Computed values

According to DFT-HSE06, As1 Cd1 Sb1 Sr2 (space group Cmc21) ((010) in-plane biaxial strain of +1%) has an a-axis length of 4.634 angstrom, a lattice constant b of 17.00 angstrom, a c-axis length of 8.116 angstrom, a calculated density of 5.030 g cm⁻³, an average nearest-neighbor distance of 2.943 angstrom and a shortest Cd–neighbor distance in the first coordination shell of 2.753 angstrom.